Simulation summary

transition state of the gas-phase reaction Si(CH3)2(N(CH3)2)2 + Si(OCH3)(OSiH3)3 → Si(CH3)2(N(CH3)2)(OSi(OSiH3)3) + N(CH3)3, singlet path; second reactant: a molecular model of a methoxy group; surface modeled: silica by ωB97X-D3(BJ) → d(Si–N) of the breaking bond 1.83 Å, MBO of the breaking Si–N bond 0.74, d(C–O) of the breaking bond 1.99 Å, MBO of the breaking C–O bond 0.34, bond-forming Si···O distance 2.46 Å, MBO of the forming Si–O bond 0.14
the first intermediate in the aqueous cleavage of the Si-N bond of Si(NH2)3-NHSiH3 (a cluster model of silicon nitride) by acid hydrolysis with H3O⁺, 3 further explicit waters, etchant at 1 mol/L, associative path; at this point: adduct by B3LYP-D4/C-PCM → Si–N distance to the leaving group 1.738 Å, Si–O distance to the incoming group 1.899 Å, new bond–leaving group bond angle 90 °
the second transition state in the aqueous cleavage of the Si-N bond of Si(NHSiH3)3-NH2 (a cluster model of silicon nitride) by water (helped by HF), 3 further explicit waters, etchant at 1 mol/L, associative path; at this point: Si-N breaks by B3LYP-D4/C-PCM → Si–N distance to the leaving group 2.479 Å, magnitude of the unstable-mode frequency 112 1/cm
TS2 of aqueous Si-N scission by H2PO4⁻ (silicon nitride modeled as the cluster Si(OH)3-N(SiH3)2), 3 further explicit waters, etchant at 1 mol/L, associative path; at this point: H transfer by B3LYP-D4/C-PCM → Si–N distance to the leaving group 1.845 Å, magnitude of the unstable-mode frequency 998 1/cm